DFT results

HSE06 on r2SCAN geometries predicts that an In atom (bonded to 5 O; 3.63 Å from the defect) at an O vacancy holding two H (charge +2; as one H on metal and a hydroxyl; the missing O was bonded to 3 In and 1 Zn; nearest metals Zn at 1.7 Å, In at 2.0 Å, In at 2.6 Å, In at 3.0 Å and In at 3.6 Å) in amorphous In-Zn oxide (In:Zn = 1:3) (remark: such values missed their lab check, which had only other elements; a learned potential made the glass) has a ¹¹⁵In C_Q of -268 MHz.
r2SCAN molecular dynamics gives one impact of a neutral 5 eV F atom on unpassivated a-InGaZnO4 (incident along the normal, aimed at a point 0.1 Å from the highest In atom, on a line that passes 1.69 Å from O at the top and 0.10 Å from In 1.2 Å below the top, slab at 0 K, depths below the host's highest atom, negative above it) (remark: the total energy wasn't well conserved; one trajectory, not a mean; a learned potential made the glass) a potential energy change at 1.2 fs of -0.24 eV, a potential energy change at 9.8 fs of -0.50 eV, a potential energy change at 18.1 fs of -0.91 eV, a potential energy change at 26.3 fs of 0.42 eV, a potential energy change at 31.4 fs of 3.50 eV and a potential energy change at 42.1 fs of -0.51 eV.
r2SCAN ΔSCF gives a Zn atom (with a share of the trapped electrons; neighbours O at 1.91 and 1.96 Å; nearest metal Ga at 2.32 Å; 1.83 Å from the defect) at an O vacancy holding one H (charge -1; as H on metal; the missing O was bonded to 2 Ga and 1 Zn; nearest metals Ga at 1.4 Å, Zn at 1.8 Å, Ga at 2.2 Å, Ga at 3.1 Å and Ga at 3.2 Å) in amorphous Ga-Zn oxide (Ga:Zn = 2:1) (remark: not checked against measurements; a learned potential made the glass; metals trap two of the electrons; without the cell's charged background, about 0.2 eV higher per unit of positive charge) a ΔEB(Zn 2p) with respect to the pristine-film Zn average of 0.32 eV.
RPBE gives Pd solute at the Σ13 (431)/[-111] symmetrical tilt grain boundary of bcc Mo (one solute atom per 1.01 nm²) (remark: the same calculation in r2SCAN missed its lab check) an energy change on moving the solute from a substitutional site in bulk Mo to the most stable segregation site of -0.76 eV.
RPBE predicts that Pd diffusion in bulk hcp Ru (remark: the same calculation in r2SCAN missed its lab check) has an energy of Pd in the substitutional position above its ground-state configuration there of 0.00 eV and a relative energy of the substitutional Pd–vacancy pair on Ru sites, referenced to the most stable Pd state there of 2.43 eV.
rev-vdW-DF2 gives an ordered monolayer of the phosphonic acid C11H26NO3P (R-PO(OH)2 → RPO3H* + H*, R = 11-aminoundecyl, H* on a surface anion) on bare rutile TiO2(110) (3.49 molecules per nm², 2 per cell) (remark: not checked against measurements; sensitive to the slab's thickness; protons moved, so the layer isn't quite the equation's product) a reaction energy per molecule relative to the uncoated surface and gas-phase molecules (negative = favorable) of -3.30 eV and a grafting energy per unit area from the vapour onto the ungrafted surface (negative = favourable) of -11.5 eV/nm².
PBEsol + dilute-defect thermodynamics gives Al6Re (Cmcm) (0.2 at.% excess Al) (remark: the same calculation in r2SCAN missed its lab check on diffusion in compounds; a lower path may exist; may not be converged with the cell's size) an Ea,eff(V_Re, ∥b, 300 °C), formation + migration of 4.18 eV.
RPBE//rev-vdW-DF2 predicts that AlHF2(ads) on Ni2Al3(10-11) with Al termination (remark: the same calculation in rev-vdW-DF2 missed its lab check) has an adsorption energy, with more negative values meaning stronger binding of -1.82 eV and a formation energy relative to Al(s), HF(g) and H2(g) of -3.90 eV.
r²SCAN gives SnO2 (P42/mnm) with P on 2.08% of the Sn sites (5.7×10²⁰ cm⁻³) (periodic array of neutral dopants, at the undoped r2SCAN lattice) (remark: the same calculation in HSE06 missed its lab check) a relative shift in the optical (conductivity) effective mass caused by the spin–orbit interaction (undoped host, rigid-band model, matched electron concentration) of 0.0 %.
r2SCAN+rVV10 on rescaled rev-vdW-DF2 geometries gives the Ti_Ni defect 1.4 Å beneath the Al-terminated (100) surface of NiAl (remark: the same calculation in rev-vdW-DF2 missed its lab check on pure metals; the clean slab may be magnetic; metastable, as a structure with a displaced host atom lies lower) a reaction energy for substituting Ti for Ni, consuming solid Ti and forming ferromagnetic solid Ni of 1.41 eV.
HISS predicts that an N dangling bond (backed by two Si) with added CH3 near the interface of Si4O5N2 on Si(001) (4.5 Å into the amorphous Si4O5N2 from interface 2) (remark: one site in one model; shallow levels aren't counted; a lower structure may be missing) has a charge state of lowest formation energy over the whole Si band gap of 0.00 e.
ωB97X-D3(BJ) gives the reactant complex of the gas-phase protolysis RhCl2I + HI → RhClI2 + HCl (triplet) a H-Cl internuclear distance for the bond formed in going from reactants to products of 3.02 Å and a H–Cl Mayer BO (bond made in the reaction) of 0.00.
optB86b-vdW on r2SCAN geometries gives a substitutional rhodium impurity at the silicon site (Rh_Si) in IrSi (Pnma) (rich limits set by the pure elements or spontaneous vacancies, ignoring other compounds) (remark: not checked against measurements) a defect formation energy of dissolved Rh, Ir-rich chemical potentials, bulk Rh reference of 1.74 eV and a defect formation energy of dissolved Rh, Si-rich chemical potentials, bulk Rh reference of 3.03 eV.
HSE06 predicts that a substitutional boron impurity at the carbon site adjacent to a substitutional scandium impurity at the silicon site (B_C–Sc_Si) in 4H-SiC (in its lowest form at each charge) (remark: not checked against measurements) has a ΔEf (q = 0) at a hydrostatic volume change ΔV/V0 = -1.5% of 252 meV, a ΔEf (q = 0) at a hydrostatic volume change ΔV/V0 = +1.5% of -250 meV, a formation enthalpy change of the defect in charge state 0 with -2% equibiaxial strain in the (001) plane of 550 meV, a formation enthalpy change of the defect in charge state 0 with +2% equibiaxial strain in the (001) plane of -608 meV, a change in defect formation energy at -1% strain under uniaxial stress along [100] for charge state 0, most favorable orientation of 62 meV and a change in defect formation energy at +1% strain under uniaxial stress along [100] for charge state 0, most favorable orientation of -181 meV.
HSE06 (relaxed in HSE06) + transition-state theory with r2SCAN prefactors gives chlorine incorporated in place of oxygen in an amorphous In-Zn-O network (In-to-Zn ratio of 1 to 2) (mean over sites) (remark: a learned potential made the glass; not checked against measurements; a lower hop is often missed; one hop doesn't show how mobile it is) a log10 Γ for the lowest-barrier hop of Cl to another site, Γ in s⁻¹, q = +1, 100 °C of -13.3, a log10 Γ for the lowest-barrier hop of Cl to another site, Γ in s⁻¹, q = +1, 250 °C of -5.8 and a log10 Γ for the lowest-barrier hop of Cl to another site, Γ in s⁻¹, q = +1, 400 °C of -1.6.
rev-vdW-DF2 gives the reaction AlCpCl* → Al(Cp)* + Cl* on Al/Cu-terminated η2-CuAl(001) (axes b < c < a) (remark: this method puts whole depositions too far uphill) a reaction energy at infinite separation of the adsorbed species of 0.08 eV.
LAK on r2SCAN geometries predicts that an O atom (bonded to 1 In and 2 Ga; 2.80 Å from the defect) at interstitial H (charge -1; as H on metal; nearest metals Ga at 1.9 Å, In at 1.9 Å, Ga at 3.0 Å, Ga at 3.2 Å and Ga at 3.5 Å) in In-Ga-O in the amorphous phase (In:Ga at. ratio 1:5) (remark: such values missed their lab check; a learned potential made the glass; usually not the lowest form at this charge) has a NQCC C_Q for ¹⁷O of 5.21 MHz.
ωB97M-V//ωB97X-D3(BJ) gives gaseous Rh(CH3O)2F4 (remark: the doublet is spin-contaminated, so the true gap may be twice this) a doublet–quartet energy difference E(doublet) − E(quartet) of 3.6 kJ/mol.
DD-PBE0 on HSE06 geometries gives a substitutional gallium impurity at the hafnium site adjacent to a substitutional lanthanum impurity at the hafnium site (Ga_Hf–La_Hf) in HfZrO4 (Pc) (polar orthorhombic phase, Hf and Zr in alternate (001) planes, charge -1, spin 1/2, about C1 symmetry, nucleus: Ga with 4 O at 1.88 to 1.93 Å, part of the defect, 2.81 Å from the atom with the most spin) (remark: this charge is never the stable one; the isotropic part lacks core polarization) an isotropic hyperfine parameter a(⁶⁹Ga) of -37.4 MHz and an axial hyperfine coupling constant b of ⁶⁹Ga (with A∥ = a + 2b) of -0.65 MHz.
r2SCAN on HSE06 geometries predicts that Au on Si's site next to interstitial vanadium (V, which isn't a vacancy) in diamond cubic Si (Fd-3m) (charge -1, spin 3/2, about C3v symmetry, nucleus: Au with 4 Si at 2.31 to 2.46 Å and 1 V at 2.61 Å, part of the defect, 2.61 Å from the atom with the most spin) (remark: transition-metal guests' couplings missed their lab check; sensitive to the k-mesh) has a ¹⁹⁷Au isotropic hyperfine coupling constant of 22.9 MHz and a ¹⁹⁷Au anisotropic hyperfine coupling b (A∥ = a + 2b) of 1.47 MHz.
TASK gives an interstitial C atom close to the interface between Al2O3 and 4H-SiC(0001) (0.7 Å into the amorphous Al2O3 from interface 1, the Si face, (0001), of 4H-SiC against Al2O3, bonded to 1 C + 3 Si at charge +2, bonded to 4 Si at charge -2) (remark: one site in one model; includes a wider rearrangement of the stack; the defect moves or rebonds away from this site; not converged with the cell's size; its depth differs with its charge; the same calculation in HSE06 missed its lab check) a (+2/-2) charge transition level above the VBM of 4H-SiC of 1.32 eV.
harmonic transition-state theory on r2SCAN+rVV10//rev-vdW-DF2 gives the surface reaction WO(C2H5)F3_ads → WOF3_ads + C2H5_ads over W(110) (remark: the same calculation in rev-vdW-DF2 missed its lab check on barriers) a log10 of the forward rate constant in s⁻¹ at 200 °C of 6.5, a log10 of the forward rate constant in s⁻¹ at 300 °C of 7.7, a log10 of the forward rate constant in s⁻¹ at 400 °C of 8.6 and a log10 of the reverse rate constant in s⁻¹ at 300 °C, per site at unit coverages of -1.7.
PBEsol on HSE06 geometries gives N on O's site next to Sr on Hf's site in HfO2 (Pca21) (charge 0, spin 1/2, on the O site with 3 Hf at a mean 2.10 Å, about C1 symmetry) (remark: the electron may be partly the host's own) a net spin magnetization summed over all Hf sites of 0.02 electrons, a net spin magnetization summed over all N sites of 0.67 electrons, a net spin magnetization summed over all O sites of 0.31 electrons and a net spin magnetization summed over all Sr sites of 0.00 electrons.
DD-r2SCAN + one-dimensional multiphonon theory with HSE06 coupling predicts that a substitutional boron impurity at the beryllium site (B_Be) in bromellite (BeO) (net spin 1 μB at charge -2 and 0 μB at charge -3, in a metastable form at charge -2) (remark: one charge is never the lowest (negative U); one vibration describes it poorly; the repulsion is overstated; such values missed their lab check badly, and real capture can be far faster) has a direct nonradiative multiphonon electron capture cross section at room temperature, initial charge state -2 of 1.1e-21 cm².
HSE06-D3(BJ)//r2SCAN+rVV10 predicts that the reaction F* + H* → HF(g) (recombinative desorption) at two bonded surface atoms (Ge-F and Ge-H) on Ge(110) surface with its remaining dangling bonds terminated by H (1.36 nm² cell) (remark: r2SCAN+rVV10 missed its lab check on barriers) has a barrier height of 2.16 eV and a barrier for the back reaction of the adsorbed products of 0.81 eV.
TASK predicts that C on O's site with added H near the interface of amorphous SiO2 on amorphous InGaZnO4 (model 2) (3.7 Å into the amorphous InGaZnO4 from interface 1) (remark: one site in one model; a metastable level in HSE06; the glass itself may hold the carrier; the passivant doesn't stay bonded at the defect; includes a wider rearrangement of the stack; an unsure charge correction; its depth differs with its charge; the same calculation in HSE06 missed its lab check) has a (+7/+5) charge transition level above the VBM of amorphous InGaZnO4 of 1.95 eV and a (+5/+3) charge transition level above the VBM of amorphous InGaZnO4 of 1.85 eV.
r2SCAN with half a core hole predicts that an O atom (neighbours Ga at 1.85 Å (which has 5 O), Zn at 1.93 Å (5 O), In at 2.06 Å (6 O)) in amorphous 1:2:1 indium-gallium-zinc oxide (defect-free, quenched sample 8, 1 eV broadening, energy scale calibrated to ZnO's measured peak) (remark: not checked against measurements; a learned potential made the glass) has an O K-edge XAS peak cross-section (1st of 2 peaks) of 1.12 Mb and an O K-edge absorption cross section at the 2nd of 2 peaks of 0.45 Mb.
harmonic transition-state theory on RPBE//rev-vdW-DF2 predicts that the reaction O2* → 2 O* on Ir(111) precovered with 1.9 (Cp) per nm² (1.61 nm² cell) (remark: an adsorbed state may be short-lived; the layer has a lower arrangement that the search missed) has a log10 of the forward rate constant in s⁻¹ at 200 °C of 12.5, a log10 of the forward rate constant in s⁻¹ at 300 °C of 12.6 and a log10 of the forward rate constant in s⁻¹ at 400 °C of 12.7.
LAK on r2SCAN geometries gives a Zn atom (bonded to 4 O; 2.73 Å from the defect) at an O vacancy (charge 0; the missing O was bonded to 2 Ga; nearest metals Ga at 1.7 Å, Ga at 1.7 Å, Zn at 2.7 Å, Ga at 2.9 Å and Zn at 3.1 Å) in amorphous 1:4:1 indium-gallium-zinc oxide (remark: such values missed their lab check; a learned potential made the glass) an electric quadrupole interaction constant C_Q(⁶⁷Zn) of -21.3 MHz.
HSE06 on r2SCAN geometries gives an O atom (bonded to 1 In, 1 Ga and 1 Zn; 3.43 Å from the defect) at interstitial H (charge +1; as a hydroxyl; nearest metals In at 2.5 Å, In at 2.7 Å, In at 2.8 Å, Zn at 2.9 Å and Zn at 3.1 Å) in amorphous 2:1:3 indium-gallium-zinc oxide (remark: such values missed their lab check; a learned potential made the glass) a NQCC C_Q for ¹⁷O of 4.76 MHz.
B3LYP-D4/C-PCM gives the first intermediate in the aqueous cleavage of the Si-Si bond of SiF2-Si on an edge of a ten-atom cage cut from silicon and capped with H, as on a (100) face (a cluster model of silicon) by HF with H3O⁺ (3 further explicit waters, etchant at 1 mol/L, its parts already together, associative path; at this point: adduct) a distance between the central Si and the leaving Si of 2.358 Å.
HSE06 ΔSCF on r2SCAN geometries gives a Zn atom (with a share of the trapped electrons; neighbours O at 2.00, 2.01 and 2.03 Å; nearest metal Zn at 2.53 Å; 4.54 Å from the defect) at interstitial H (charge -1; as a hydroxyl; nearest metals Zn at 2.4 Å, Ga at 2.6 Å, Zn at 2.6 Å, Ga at 2.6 Å and Zn at 3.0 Å) in Ga-Zn-O in the amorphous phase (Ga:Zn at. ratio 1:2) (remark: not checked against measurements; a learned potential made the glass; metals trap two of the electrons, and in HSE06 such forms are almost never as stable as charge +1; without the cell's charged background, about 0.2 eV higher per unit of positive charge) a ΔEB(Zn 2p) with respect to the pristine-film Zn average of -0.42 eV.